First-principles data

Q: What does r2SCAN give for hexagonal close-packed zinc?
A: The interband ε2 (0.5 eV) is 0.38, the interband ε2 (0.75 eV) is 3.1, the interband ε2 (1 eV) is 23, the interband ε2 (1.25 eV) is 13, the interband ε2 (1.5 eV) is 22 and the interband ε2 (2 eV) is 56.

Task: estimate the r2SCAN result for tetragonal PrMgSn (I4/mmm).
Answer: nearest neighbours (Mg–Sn) 3.13 Å and nearest neighbours (Pr–Sn) 3.25 Å

Q: What does r2SCAN give for orthorhombic LaMg5Ni (Cmcm) (remark: metallic, and in good metals electrons carry most of the heat)?
A: The bulk over shear modulus is 1.74, the longitudinal sound speed is 4.93 km/s, the transverse sound speed is 2.82 km/s, the mean sound speed is 3.13 km/s, the Debye temperature is 331 K and the minimum lattice thermal conductivity is 0.74 W/(m K).

Q: What does r2SCAN give for tetragonal CaTaRh2 (P4/mmm)?
A: The interband ε2 (0.5 eV) is 24, the interband ε2 (0.75 eV) is 29, the interband ε2 (1 eV) is 39, the interband ε2 (1.25 eV) is 24, the interband ε2 (1.5 eV) is 17 and the interband ε2 (2 eV) is 13.

Q: What does r²SCAN+U give for BaVMoO6 (C2)?
A: The electrons per atom (filled shells, O 2p) is 4.9 and the band centre from the valence band top (filled shells, O 2p) is -3.75 eV.

Task: estimate the r2SCAN result for 119Sn Mössbauer spectroscopy of rhombohedral Hf2Rh3Sn2 (R3m).
Answer: mean isomer shift against CaSnO3 or SnO2 1.39 mm/s

Task: estimate the r2SCAN result for rhombohedral Sc4Ru2CuAl (R-3m).
Answer: mean Bader basin volume (Sc) 10.8 Å³, mean Bader basin volume (Ru) 27.1 Å³, mean Bader basin volume (Cu) 19.5 Å³ and mean Bader basin volume (Al) 20.0 Å³

Task: estimate the r2SCAN result for tetragonal Sc12ZnIn3 (P4/mmm).
Answer: states at the Fermi level 0.72 per eV per atom